Computed values

| Crystal | Case | Theory | Remark | Result |
|---|---|---|---|---|
| initially bare Ru(10-10), after adsorbing 4.4 H per nm² | 0.92 nm² cell | r2SCAN+rVV10 | its electronic state is in doubt; r2SCAN+rVV10's magnetism here may be an artefact; this method missed its lab check on level shifts | work function 5.20 eV; change in work function from the unmodified surface 0.34 eV |
| AlEt3 adsorbed on bare hexagonal La2O3(0001) | coverage 0.83 per nm², intact | r2SCAN+rVV10 | - | adsorption-induced deformation energy of the surface 0.29 eV; molecular deformation energy on adsorption 0.65 eV; E_int between the deformed adsorbate and surface -3.47 eV; change in nonlocal dispersion energy on adsorption -0.62 eV |
| monoclinic gallium oxide | Be-Li pair (Be_{Ga}–Li_{Ga}), charge -2, spin 1/2, on the Ga site with 4 O at a mean 1.84 Å and the Ga site with 6 O at a mean 2.00 Å, about C1 symmetry, nucleus: Ga with 4 O at 1.82 to 1.86 Å, 3.57 Å from the atom with the most spin | DD-PBE0 on HSE06 geometries | the isotropic part lacks core polarization | ⁶⁹Ga isotropic hyperfine coupling -7.40 MHz; Ga-69 dipolar hyperfine constant A_dip (A∥ = A_iso + 2A_dip) 0.38 MHz |
| Mo(110)/m-HfO2(010)/Mo(110) MIM structure with 5.6 added oxygen atoms per nm² | Mo atom (bonded to 1 Si at 2.47 Å and 12 Mo at 2.62 to 3.15 Å; bonded to the added Si; 2.3 Å into the electrode from the electrode's outer plane) at Si on Mo's site (0.4 Å into the electrode from the electrode's outer plane) in a stack | PBEsol ΔSCF on r2SCAN geometries | atoms' shifts narrowly missed their lab check; one small model of the interface; includes a wider rearrangement of the stack | Mo 3d BE shift vs. the same atom without the defect -0.15 eV; initial-state component of the Mo 3d CLS vs. the same atom in the defect-free cell -0.13 eV; final-state (screening) contribution to the Mo 3d binding energy shift relative to the same atom in the defect-free structure -0.02 eV |